When tetragonal PbCl₂ in P4/nmm (spin polarization neglected) is calculated with r²SCAN+rVV10, the crystal density is 5.96 g cm⁻³ and the cohesive energy (E_coh) is 3.31 eV atom⁻¹. Experimentally, PbCl2 (Pnma) has a cohesive energy of 2.7 eV per atom. Experimentally, PbCl2 (cotunnite, Pnma) has a density of 5.85 g/cm³.

When tetragonal Zr₃Te₂ in I4/mmm is calculated with r2SCAN, the crystal density is 6.61 g cm⁻³, the energy above the convex hull of competing phases is 29 meV per atom, the cohesive energy (E_coh) is 5.17 eV atom⁻¹ and the density of states at the Fermi level is 0.37 per eV per atom.

When KAlBr4 in I41/a is calculated with HSE06, the theoretical bandgap energy is 5.26 eV.

When RbTaO2(OH)2 in Ama2 is calculated with G₀W₀@r²SCAN, the minimum direct band gap E_g (G0W0 on r2SCAN) is 5.76 eV and the minimum direct gap minus fundamental gap from G0W0 on top of r2SCAN is 0.61 eV.

When rhombohedral Hf₂C in R3̄m is calculated with PBEsol, the electron-phonon resistivity at 300 K is 23.5 μΩ-cm.

We ran r2SCAN on orthorhombic TiO(SO₄) in Pnma and found that its crystal density is 2.76 g cm⁻³, its energy above the convex hull of competing phases is 6 meV per atom and its cohesive energy (E_coh) is 5.33 eV atom⁻¹. As measured, TiO(SO4) (phase not stated) has a density of 2.96 g/cm³.

We ran r2SCAN on rhombohedral LaNi₂Ge in R3̄m and found that its energy above the convex hull of competing phases is 27 meV per atom and its density of states at the Fermi level is 0.61 per eV per atom.

We ran r2SCAN on orthorhombic ZnIn₂Se₃S in Amm2 and found that its m*_DOS,e is 0.16 m_0, its electron effective mass in the lightest direction is 0.15 m_0, its heaviest principal electron mass is 0.18 m_0, its CB to CB+1 separation ΔE at the CBM k-point is 0.84 eV, its r²SCAN hole DOS mass m_dh is 1.29 m_0 and its effective hole mass m_h* along the direction of smallest mass is 0.34 m_0.

We ran G₀W₀@r²SCAN (with r²SCAN's spin-orbit coupling added) on orthorhombic ordered KSn₀.₅Ge₀.₅H₃ in Pmc2₁ and found that its theoretical minimum direct band gap (G0W0+SOC) is 3.98 eV and its theoretical difference between the direct and fundamental band gaps (G0W0+SOC) is 0.00 eV.

When Pd4Zn3I in I4/mmm is calculated with r²SCAN+rVV10, the enthalpy of formation is -0.49 eV atom⁻¹.

We ran r²SCAN+rVV10 on NaCdPO4 in Pnma and found that its min ω_opt(Γ) is 66 cm⁻¹ and its frequency of the highest optical mode at the Γ point (LO–TO splitting included) is 1134 cm⁻¹.

When chalcopyrite ZnSiAs₂ in I4̄2d (temperature: 300) is calculated with r2SCAN, the lattice thermal conductivity along the c axis at 300 K (BTE, r2SCAN) is 20.88 W/(m·K). When it is measured, the thermal conductivity is 0.14 W/(cm K), or 14 W/(m K) (300 K).